* Zr2Co2Ag (Immm, orthorhombic), biaxially strained by +1.5% in the (001) plane: EAM (force field) (remark: doubtful: it relaxed to a cell whose proportions differ from the given one's by over 8%) mean atomic volume 17.0 Å3/atom
* Zr2V3Ir (R-3m, rhombohedral): r²SCAN mean atomic volume 16.5 Å3/atom